Relaxed structures from a DFT study of W on Hf's site near the interface of amorphous HfO2 on monolayer WSe2

They can include metastable forms and reference structures, such as a clean host or a free molecule. Learned potentials proposed many of the starting structures, and made any amorphous part.

A periodic cell (H16Hf99O208Se64W33, charge -2), relaxed in HSE06+D3(BJ):
420
Lattice="13.1978 11.4296 0 -13.1978 11.4296 0 0 0 20.1295" pbc="T T T"
Se -2.872 3.505 1.549
Se -4.556 6.394 1.544
Se 5.296 6.374 1.536
Se -4.535 12.085 1.547
Se 8.665 12.083 1.547
Se -6.211 14.931 1.523
Se 6.978 14.938 1.55
Se -4.536 17.825 1.533
Se 0.389 3.502 1.568
Se 3.654 3.479 1.583
Se -1.249 6.375 1.556
Se 2.016 6.386 1.572
Se -9.549 9.249 1.618
Se -6.202 9.249 1.574
Se -2.888 9.246 1.573
Se 0.388 9.243 1.588
Se 10.321 9.239 1.571
Se 3.648 9.277 1.595
Se 7.017 9.256 1.559
Se -11.183 12.071 1.606
Se -7.881 12.104 1.58
Se -1.238 12.096 1.6
Se 2.021 12.085 1.628
Se 5.321 12.11 1.609
Se 11.957 12.083 1.583
Se -2.865 14.934 1.556
Se 0.398 14.938 1.603
Se 3.659 14.919 1.631
Se -1.228 17.793 1.584
Se 2.03 17.801 1.623
Se 5.288 17.793 1.587
Se 0.396 20.653 1.6
W -6.206 16.852 3.149
W 2.02 2.548 3.249
W -1.257 2.56 3.231
W -6.205 5.424 3.188
W -2.902 5.418 3.192
W 0.375 5.415 3.215
W 3.655 5.406 3.195
W -7.87 8.294 3.211
W -4.548 8.293 3.206
W -1.258 8.271 3.226
W 2.032 8.282 3.239
W 5.329 8.303 3.173
W 8.654 8.289 3.201
W -2.904 11.144 3.23
W 10.299 11.14 3.227
W -6.199 11.16 3.207
W 7.012 11.153 3.212
W -7.858 14.008 3.214
W -4.545 13.997 3.184
W 5.346 14.013 3.249
W 8.659 13.995 3.186
W -2.9 16.845 3.198
W -1.257 19.697 3.239
W -12.816 11.125 3.265
W -9.518 11.143 3.253
W 0.383 11.128 3.275
W 3.68 11.143 3.273
W -1.258 13.993 3.252
W 2.022 13.979 3.285
W 0.378 16.841 3.26
W 3.669 16.835 3.261
W 2.033 19.71 3.272
Se -4.554 6.374 4.837
Se 5.331 6.372 4.766
Se 6.989 9.23 4.842
Se -6.179 14.972 4.816
Se 7.043 14.964 4.838
Se -4.573 17.794 4.82
Se 5.355 17.809 4.844
Se -2.916 3.527 4.86
Se 0.374 3.527 4.888
Se 3.68 3.519 4.871
Se -1.272 6.362 4.874
Se 2.019 6.36 4.859
Se -9.493 9.235 4.907
Se -6.205 9.248 4.853
Se -2.908 9.232 4.878
Se 0.381 9.207 4.907
Se 3.705 9.211 4.888
Se 10.285 9.231 4.881
Se -11.164 12.083 4.918
Se -7.84 12.114 4.875
Se -4.56 12.113 4.868
Se -1.276 12.09 4.912
Se 2.031 12.071 4.94
Se 5.379 12.106 4.897
Se 8.653 12.108 4.867
Se 11.929 12.095 4.901
Se 0.368 14.949 4.923
Se 3.683 14.935 4.917
Se -2.931 14.957 4.868
Se -1.286 17.794 4.897
Se 2.015 17.798 4.905
Se 0.374 20.651 4.919
H 5.602 6.913 6.943
H 2.905 17.046 7.132
H -7.438 6.77 7.193
O 5.59 14.921 7.292
H -4.727 18.409 7.32
H 2.608 5.695 7.402
H -4.797 7.245 7.402
O -7.597 14.922 7.371
H 0.351 0.375 7.593
H 0.344 11.773 7.582
O 3.406 6.176 7.654
O 5.977 6.52 7.735
O 0.078 10.852 7.733
O 3.562 17.514 7.657
O 0.028 22.333 7.737
O 1.033 2.117 7.779
O 0.933 13.49 7.774
O -2.169 2.504 7.855
O -2.32 14.004 7.863
O 8.404 7.676 7.981
O -4.795 7.964 8.039
O -7.086 6.567 8.069
Hf 5.994 13.153 8.09
O -10.584 9.42 8.169
O 2.769 9.446 8.197
O 4.021 12.408 8.235
O -9.019 12.386 8.392
O 8.004 12.777 8.439
O -0.073 5.058 8.454
W -7.362 13.533 8.471
O -0.132 16.418 8.504
O 0.919 19.068 8.495
Hf -0.45 3.179 8.622
O 1.012 7.705 8.554
Hf -0.541 14.535 8.634
Hf 4.888 4.936 8.685
O -5.403 12.981 8.732
Hf 5.059 16.172 8.75
O -7.029 10.273 8.902
O 6.044 11.131 8.905
O -1.326 20.033 8.894
O -1.288 8.613 8.956
O 3.075 3.954 9.079
O -2.531 6.332 9.062
Hf 2.936 7.611 9.137
Hf -10.701 13.401 9.095
Hf 2.408 13.354 9.075
O 3.229 15.224 9.087
O -2.541 17.748 9.122
Hf 2.836 18.86 9.072
Hf 0.557 21.057 9.085
Hf 0.592 9.659 9.151
Hf -6.607 8.293 9.265
O 4.941 8.58 9.288
Hf -9.251 10.431 9.252
Hf 4.059 10.541 9.263
Hf -3.208 19.598 9.34
Hf 6.755 7.599 9.381
Hf -3.185 8.189 9.434
O -8.611 8.453 9.359
Hf 9.947 13.468 9.375
Hf -3.272 13.549 9.459
Hf -0.442 6.665 9.592
Hf -0.515 18.054 9.578
O 9.878 11.242 9.742
O 5.807 14.166 9.732
O 8.808 15.174 9.671
O 8.133 9.19 9.826
O -3.438 11.433 9.79
O -11.076 11.485 9.8
O 2.12 11.45 9.844
O -4.488 15.205 9.85
Hf 7.83 11.239 9.868
O 6.365 5.682 9.958
O -4.911 9.306 10.016
Hf -5.538 11.326 9.982
O -1.336 12.821 10.132
O 0.876 2.92 10.235
O 3.992 6.086 10.236
O 0.888 14.41 10.217
O 4.014 17.409 10.207
O -1.459 1.348 10.327
O -1.834 3.661 10.334
O 6.4 16.603 10.265
O -7.33 12.699 10.371
O -1.912 15.079 10.365
O 1.59 6.258 10.63
O 2.245 9.065 10.622
O 1.623 17.69 10.559
O 2.156 20.509 10.586
Hf -3.222 5.179 10.673
Hf -6.114 14.406 10.818
Hf -3.311 16.585 10.833
O -4.388 18.43 10.822
O -0.158 10.634 10.933
O -0.165 22.009 10.902
Hf 2.407 4.375 11.026
O -4.125 7.071 10.993
Hf 7.252 14.806 11.04
Hf 2.45 15.811 10.978
O 8.359 12.857 11.103
O 3.207 13.619 11.116
O -9.957 13.703 11.099
O -0.064 8.082 11.197
O -0.102 19.439 11.19
O -2.709 20.406 11.221
O -6.858 7.929 11.325
O -2.621 9.113 11.284
O -8.951 10.667 11.316
O 4.339 10.795 11.319
Hf -2.051 11.223 11.287
O -4.833 12.855 11.348
O -1.508 6.065 11.405
Hf 11.151 11.096 11.367
O -1.583 17.476 11.445
O 6.369 7.897 11.501
O 7.101 10.498 11.681
Hf -0.542 2.628 11.806
Hf 5.301 6.077 11.831
O -6.15 10.508 11.776
Hf -11.501 10.994 11.785
Hf -0.488 14.15 11.796
Hf 5.278 17.497 11.811
Hf 1.66 11.011 11.858
Hf 1.722 7.753 12.146
Hf 8.475 8.737 12.056
Hf -4.684 8.819 12.12
Hf 1.711 19.194 12.096
O -4.342 4.319 12.155
O -6.53 15.997 12.155
O 3.92 4.645 12.343
Hf -8.683 12.699 12.252
O 0.915 4.219 12.388
Hf 4.404 12.73 12.393
O 6.298 13.38 12.359
O 0.973 15.706 12.384
O 3.827 16.128 12.379
O 3.805 19.236 12.422
O 3.821 7.839 12.473
O -3.811 15.593 12.486
O 0.769 1.232 12.631
Hf -7.944 9.356 12.593
Hf 5.3 9.384 12.577
O -1.999 12.826 12.558
O 6.346 15.902 12.634
Hf -1.49 7.693 12.657
O 0.745 12.699 12.69
O -6.878 13.576 12.717
Hf -1.483 19.067 12.687
O 11.291 12.645 12.786
O 9.396 10.653 12.899
O -3.831 10.671 12.97
Hf 7.654 11.966 13.102
O 1.394 9.498 13.175
O -10.207 11.671 13.21
Hf -5.559 11.99 13.222
O 1.386 20.948 13.153
O -1.427 3.704 13.313
O 2.958 11.631 13.32
O -1.235 15.143 13.409
O -3.445 19.433 13.504
O 0.439 7.061 13.566
O -3.424 8.142 13.619
O -6.112 8.823 13.637
O -7.625 11.283 13.604
O 5.621 11.293 13.6
O 0.494 18.545 13.605
O 7.177 8.893 13.664
O -1.274 20.943 13.666
O -1.188 9.46 13.789
O 8.597 13.668 13.831
Hf -5.357 15.527 13.777
O -9.494 13.917 13.926
O 5.302 6.275 13.959
O 3.737 13.915 13.979
Hf 7.902 15.647 13.964
O 5.251 17.779 14.011
Hf 0.004 5.041 14.079
O -1.783 6.207 14.131
O -4.617 13.586 14.097
O -5.193 17.547 14.078
O -5.17 6.217 14.162
Hf -2.625 13.908 14.192
Hf 0.147 16.494 14.172
O -1.685 17.622 14.194
Hf -2.637 2.381 14.274
Hf 4.259 4.343 14.418
Hf -11.268 12.988 14.389
Hf 4.373 15.792 14.385
O 2.723 5.644 14.517
Hf 1.915 12.982 14.48
O -8.431 9.002 14.632
O 4.872 8.992 14.598
O 2.728 16.991 14.593
O 0.695 3.111 14.798
Hf -2.875 9.986 14.813
Hf 10.255 10.015 14.793
O 0.792 14.6 14.909
Hf 6.698 7.46 15.006
O -6.977 15.354 15.029
Hf 0.376 20.87 15.015
Hf -6.571 7.511 15.086
Hf 0.409 9.351 15.141
O 7.713 11.338 15.096
O -2.543 12.023 15.052
O 6.289 15.319 15.118
Hf -3.427 17.851 15.136
O -3.54 4.257 15.189
Hf -3.421 6.507 15.216
Hf 3.572 7.322 15.189
O -5.554 11.32 15.176
O -3.6 15.671 15.214
Hf 3.488 18.702 15.241
O 10.216 12.073 15.331
O -11.905 11.249 15.396
O 1.244 11.261 15.444
Hf -7.605 10.737 15.547
Hf 5.669 10.72 15.543
O 2.253 8.693 15.757
O 2.028 19.987 15.773
O -2.99 19.754 15.922
O -1.223 21.763 15.997
O -1.676 2.57 16.122
O -0.064 5.142 16.09
O -2.946 8.305 16.056
O -1.679 14.073 16.088
O -1.19 10.163 16.227
O -0.003 16.641 16.205
O 5.259 7.057 16.332
O -8.023 7.027 16.383
O -5.198 18.293 16.399
O 2.293 2.091 16.451
O 4.2 3.998 16.515
O -5.251 6.917 16.478
O 2.374 13.468 16.482
O 4.27 15.41 16.544
O 0.025 7.834 16.626
O -6.621 9.327 16.618
O 6.699 9.353 16.593
O -7.157 12.588 16.647
O 6.112 12.564 16.638
O -9.19 11.093 16.811
O 4.069 11.059 16.809
Hf 0.252 3.212 16.857
O -3.603 10.675 16.914
Hf 8.34 12.194 16.914
O 8.161 14.271 16.891
Hf 0.24 14.671 16.934
O -0.339 19.448 16.901
O 3.029 6.588 17.018
Hf -1.751 12.026 17.001
Hf -4.965 12.228 16.973
O -5.109 14.304 16.973
Hf -7.025 14.84 17.013
Hf 11.413 11.989 17.15
Hf 6.223 14.79 17.08
O -2.989 17.27 17.116
O 2.932 18.018 17.076
O -3.061 5.839 17.174
O 9.655 10.577 17.161
Hf -3.123 15.141 17.243
Hf -3.072 3.725 17.3
Hf -11.254 11.597 17.376
Hf 1.971 11.561 17.396
O 0.102 1.182 17.585
O 0.108 12.619 17.567
Hf -0.74 6.201 17.802
Hf 1.785 7.994 17.792
Hf 1.653 19.427 17.832
Hf -2.351 20.305 17.779
Hf -2.6 9.035 17.902
O -3.234 13.075 17.876
Hf -0.836 17.544 17.944
O 9.994 13.103 18.012
O -6.719 16.563 18.002
O 6.472 16.554 18.048
Hf 3.203 3.137 18.069
O -1.264 4.158 18.126
Hf 3.246 14.505 18.073
Hf 4.791 6.46 18.167
O -1.298 15.522 18.18
Hf 4.701 17.86 18.208
O 1.414 3.777 18.341
Hf -5.06 6.399 18.325
O 1.425 9.922 18.272
Hf -4.986 17.859 18.275
O 1.407 21.386 18.282
Hf 5.118 11.902 18.409
Hf -8.143 11.965 18.416
O 1.451 15.142 18.399
Hf 7.121 9.414 18.525
O -5.904 11.437 18.542
O 7.352 11.464 18.521
O 8.896 8.356 18.595
Hf -6.263 9.387 18.571
O -7.982 14.028 18.634
O -4.409 8.421 18.685
O 11.788 10.517 18.693
O 5.25 13.977 18.668
O 0.853 6.617 18.841
O -1.777 7.565 18.813
O -1.684 10.705 18.773
O 3.152 12.521 18.792
O -10.094 12.578 18.773
O -6.793 7.451 18.928
O 6.498 7.478 18.874
O 3.696 8.06 18.916
O -4.183 16.01 18.944
O 0.803 18.036 18.906
O 3.589 19.474 18.934
H -0.46 21.817 18.859
O -4.21 4.553 18.965
O -1.926 18.832 18.976
O 3.641 4.99 19.119
H 4.203 8.885 19.139
H -0.776 10.569 19.071
H 2.731 5.326 19.205
H -9.142 8.877 19.177
O -8.011 10.122 19.196
O 5.314 10.081 19.185
O 3.625 16.368 19.157
H 2.699 16.658 19.244
H -4.774 15.433 19.436
H 8.453 15.392 19.502
